Calculated properties

With PBEsol ΔSCF on r2SCAN+rVV10 geometries, we obtain for an S atom (in COS; bonded to C, and to Hf of the surface) of reacted COS (turned into CHO2S (with OH from the slab, on Hf)) on hydroxylated monoclinic HfO2(-111), with 2.3 terminal OH and 2.3 bridging OH per nm² (coverage 0.76 per nm²) (remark: not checked against measurements; other products may be lower) a core-level S 2p3/2 binding-energy shift (relative to S bonded to C in gaseous COS) of -3.27 eV.
Calculations on interstitial H near the interface of Al2O3 on Al0.25Ga0.75N(0001) (5.0 Å into the Al0.25Ga0.75N from interface 2, the N face, (000-1), of Al0.25Ga0.75N against Al2O3, bonded to 1 N at charge +1, bonded to 2 Al + 1 Ga at charge -1) with r2SCAN (remark: one site in one model; shallow levels aren't counted) yield a stable charge with the Fermi level at the VBM of Al0.25Ga0.75N of 1 e and a stable charge with the Fermi level at the CBM of Al0.25Ga0.75N of -1 e.
With harmonic transition-state theory on optB88-vdW//rev-vdW-DF2, we obtain for the reaction Ir(hfac)(CO)2* → Ir(hfac)(CO)* + CO* on Ir(111) precovered with 1.2 hfac per nm² (1.61 nm² cell, hfac: hexafluoroacetylacetonate) (remark: the same calculation in rev-vdW-DF2 missed its lab check on clean surfaces' barriers; may be too fast, as any rise to the separated fragments isn't counted) a log10 of the forward rate constant in s⁻¹ (200 °C) of 8.3, a log10 of the forward rate constant in s⁻¹ (300 °C) of 9.0, a log10 of the forward rate constant in s⁻¹ (400 °C) of 9.5 and a log10 of the reaction probability per collision from the gas (300 °C, if the layer doesn't block it) of 0.0.
With rev-vdW-DF2 on r2SCAN+rVV10 geometries, we obtain for the reaction Al-N + H2S → Al-SH + H-N of one molecule with one Al-N bond in AlN glass (mean over 3 typical bonds) (remark: the same calculation in r2SCAN+rVV10 missed its lab check on reaction energies; a learned potential made the glass; the search is unsure in glasses with a metal; many such bonds gave no path; at some sites the attacked bond doesn't fully break) a reaction energy (from the free gas and the empty glass, negative if favourable) of 3.83 eV.
Calculations on a single Sb adatom at a B step (with a triangular microfacet) of Al(111) with r2SCAN+rVV10 yield an energy at the step's foot relative to the terrace of -0.346 eV.
With HISS, we obtain for the (H<sub>i</sub>–Si<sub>N</sub>) defect complex in β-silicon nitride (on the N site with 3 Si neighbours at a mean 1.74 Å, net spin 1 μB at charge +1 and 0 μB at charge 0) (remark: one charge is never the lowest (negative U); such barriers missed their lab check, and real ones can be far lower) a Marcus capture barrier (electron capture at charge +1) of 2.07 eV and a Marcus capture barrier (hole capture at charge 0) of 0.01 eV.
With r2SCAN on r2SCAN+rVV10 geometries, we obtain for a Cl atom (bonded to 2 Ga of the surface) of reacted SiHCl3 (split into Cl2HSi (on Ga and O) and Cl (on Ga)) on clean β-Ga<sub>2</sub>O<sub>3</sub>(010) surface (coverage 0.73 per nm²) (remark: the surface is metastable, as it has a lower form; other products may be lower) a Bader charge of Cl (ground state) of -0.56 e, a Bader charge of Cl (with the core hole, counting its charge) of 0.09 e and an adsorbate's gain of Bader electrons with the core hole (which overstates the charge transfer) of 0.32.
Calculations on titanium nitride (TiN) [Fm-3m] (in shear on (111) along [11-2], other stresses relaxed) with r2SCAN (remark: past the first instability in r2SCAN) yield a true shear stress (at 17.5% shear strain) of 34.1 GPa, a true shear stress (at 21% shear strain) of 38.7 GPa, a true shear stress (at 24.5% shear strain) of 42.2 GPa, a true shear stress (at 28% shear strain) of 44.5 GPa, a true shear stress (at 31.5% shear strain) of 46.4 GPa and a true shear stress (at 35% shear strain) of 47.9 GPa.
Calculations on the (Sc<sub>Si</sub>–Al<sub>Si</sub>) defect complex in 4H-silicon carbide (4H polytype, charge -1, spin 1/2, on the hexagonal site of Si and the quasi-cubic site of Si, about Cs symmetry, nucleus: Sc with 4 C at 2.09 to 2.17 Å, part of the defect, 2.14 Å from the atom with the most spin) with DD-PBE0 on HSE06 geometries yield a net spin on the atom (in its Voronoi cell) of 0.102 electrons.
Calculations on an O atom (bonded to 1 In, 1 Ga and 2 Zn; to 1 Ga and 2 Zn without the defect; 2.96 Å from the defect) at an O vacancy with one H 2.2 Å away (charge -1; as H on metal; the missing O was bonded to 1 In and 3 Zn; the metals nearest to the vacant site are Zn at 1.5 Å, In at 1.9 Å, Zn at 2.4 Å, Zn at 2.5 Å and Zn at 3.7 Å) in non-crystalline In–Ga–Zn oxide with [In]:[Ga]:[Zn] = 2:1:2 with HSE06 on r2SCAN geometries (remark: such values missed their lab check; a learned potential made the glass; metals trap two of the electrons, and in HSE06 such forms are almost never as stable as charge +1) yield a quadrupole coupling C_Q of ¹⁷O of -2.18 MHz.
Calculations on the point defect Ag<sub>i</sub> in B3 aluminum antimonide with DD-RSH-CAM (remark: a lower state may be missing; spin-orbit coupling matters here, and is left out; less sure for a partly filled d or f shell; a charge may not be stable; this method missed its lab check) yield a transition level above valence band (+1/0) of 1.40 eV and a transition level below conduction band (+1/0) of 0.39 eV.
Calculations on interstitial H near the interface of SiO2 on the polar faces of GaN (1.8 Å into the amorphous SiO2 from interface 1, the Ga face, (0001), of GaN against SiO2, bonded to 1 O at charge +1, bonded to 1 Si at charge -1) with HSE06 (remark: one site in one model; its depth differs with its charge) yield a net spin moment (charge state +1) of 0.00 μB, a length of the H atom's shortest bond, to O (charge state +1) of 0.966 Å and an intrinsic atomic orbital (IAO) charge of the H atom (charge state +1) of 0.46 e.
Calculations on paired Re_Mo and O_Se substitutionals at adjacent sites in free-standing monolayer 2H-MoSe<sub>2</sub> with r2SCAN+rVV10 yield a most stable charge with Fermi level in mid gap of 1 e.
Calculations on an ordered monolayer of the silanetriol C6H7F9O3Si (O-H* + R-Si(OH)3 → O-Si(OH)2R* + H2O, R = 1H,1H,2H,2H-perfluorohexyl) on α-Al<sub>2</sub>O<sub>3</sub>(0001) (hydroxylated, 15.3 μ-OH/nm²) (3.41 molecules per nm², 2 per cell) with rev-vdW-DF2 (remark: this kind of calculation missed its lab check; the silanes aren't cross-linked) yield a monolayer thickness (from the uncoated surface's top atom to the molecules', not counting H) of 9.3 Å.
Calculations on polar orthorhombic (Pca21) ZrO2 with Mg on 3.12% of the cation sites and W on 3.12% of the cation sites (stress-free, one quasi-random Zr30MgWO64 cell, uniform polarization reversal with the polar and spacer layers swapping roles) with r2SCAN+rVV10 (remark: this method missed its lab check; another path to the same state is lower; real films switch at far lower fields) yield an intrinsic coercive field from the path's steepest slope (forward) of 12.3 MV/cm and an intrinsic coercive field from the path's steepest slope (backward) of 12.4 MV/cm.
With r2SCAN, we obtain for migration of the Ni interstitial in wurtzite zinc oxide (path: the lowest for long-range travel within one plane, charge +2) (remark: a rival form or path lies close; the supercell may bias an open shell's anisotropy; not checked against measurements) a migration barrier at a hydrostatic volume change of -1.5% of 1.231 eV, a migration barrier at a hydrostatic volume change of +1.5% of 1.062 eV, a migration barrier at -2% biaxial strain in the (001) plane of 1.219 eV, a migration barrier at +2% biaxial strain in the (001) plane of 1.057 eV, a migration barrier at -1% strain under uniaxial stress along [100] in the most favourable orientation of 1.137 eV and a migration barrier at +1% strain under uniaxial stress along [100] in the most favourable orientation of 1.123 eV.
With harmonic transition-state theory on RPBE//rev-vdW-DF2, we obtain for the reaction CH3CH2I* → C2H5* + I* on Mo(110) precovered with 1.1 PhMe per nm² (1.75 nm² cell) (remark: further bonds break past the saddle) a log10 of the forward rate constant in s⁻¹ (200 °C) of 11.3, a log10 of the forward rate constant in s⁻¹ (300 °C) of 11.5, a log10 of the forward rate constant in s⁻¹ (400 °C) of 11.7 and a log10 of the backward rate constant in s⁻¹ (300 °C, per site at unit coverages) of -2.7.
Calculations on the (V<sub>O</sub>–Y<sub>La</sub>) defect complex in hexagonal lanthanum oxide (charge -1, spin 1/2, on the O site with 6 La at a mean 2.73 Å, about C1 symmetry, nucleus: La with 7 O at 2.31 to 2.76 Å, 3.96 Å from the atom with the most spin) with DD-PBE0 on HSE06 geometries (remark: this charge is never the stable one; the defect's images may have set the spin's place) yield a net spin on the atom (in its Voronoi cell) of 0.005 electrons.
With r2SCAN+rVV10 on rescaled r2SCAN geometries, we obtain for the point defect S<sub>i</sub> in dinickel silicide (Ni<sub>2</sub>Si) [Pnma] (another low site, S next to 5 Ni and 2 Si, 1.54 Å from the nearest ideal Si site) (remark: not checked against measurements; the small cell strains the interstitial, raising its energy) a relative energy (above r2SCAN's most stable site, which has S next to 4 Ni and 2 Si; without zero-point energy) of 0.08 eV.
With HSE06, we obtain for interstitial H near the orthorhombic Hf<sub>0.5</sub>Zr<sub>0.5</sub>O<sub>2</sub>(100)/amorphous SiO<sub>2</sub> interface (1.8 Å into the amorphous SiO2 from interface 1, bonded to 1 O at charge +1, bonded to 1 Si at charge -1) (remark: one site in one model; a metastable level; the H stays a proton, with its electrons on the stack's own atoms; its depth differs with its charge; this method missed its lab check) a transition level above valence band of amorphous SiO2 (0/-1) of 3.19 eV and a transition level below conduction band of amorphous SiO2 (0/-1) of 4.28 eV.
Calculations on the reaction Ru(EtCp)(dmpd)* → Ru(CH3C(CH)CHC(CH2)CH3)(EtCp)* + H* on Ru(10-15) precovered with 11.8 H per nm² (1.69 nm² cell, dmpd: 2,4-dimethylpentadienyl) with harmonic transition-state theory on RPBE//rev-vdW-DF2 (remark: may be too fast, as any rise to the separated fragments isn't counted) yield a log10 of the reaction probability per collision from the gas (300 °C, if the layer doesn't block it) of -7.4.
Calculations on Cu occupying Mo sites at the coincidence-lattice interface of tetragonal MoSi<sub>2</sub>(110) against Ta-terminated TaN(0001) (WC structure) (one solute atom per 0.71 nm², matched at 4:9 surface cells, rotated by 0.1°, TaN strained by 2.8% and 2.5%) with r2SCAN (remark: this method missed its lab check; an idealized interface, with no sites tried inside the TaN; the host has moments that may be an artifact; the conductor would break within itself first) yield a Rice-Wang change in the work of separation per solute atom (negative if embrittling) (solute on the TaN fracture surface) of 0.44 eV and a change in the work of separation per area (solute on the TaN fracture surface) of 0.10 J/m².
Calculations on the band of the S-H stretch of SH bonded to Ge (one mode per cell) at the reacting site before the step S-H* + SiMe3(NMe2) → S-SiMe3* + HNMe2 on dimerized Ge(100)-(2×1) slab with one Ge–SH and one Ge–H bond per dimer (all Ge–SH on the same side of the row) (1.3 nm² cell) with rev-vdW-DF2 yield a harmonic wavenumber of 2540 cm-1.
With ωB97M-V/SMD//B3LYP-D4, we obtain for hydrolytic Si–O bond scission by water alone in aqueous SiF<sub>3</sub>-OZr(OH)<sub>3</sub> (a molecular model of zirconium silicate) (3 further explicit waters, in pure water, associative path) (remark: this method missed its lab check; the metal has fewer neighbors than in many solids, so may react far more easily than its film; the metal may hold too few waters; forms with a further bridge, which can be much lower, were left out) a Gibbs energy barrier at 25 °C (largest rise from the reactants or any minimum reached first) of 48.7 kJ/mol and a log10 of the Eyring rate per bond in s⁻¹ (25 °C, in pure water) of 4.3.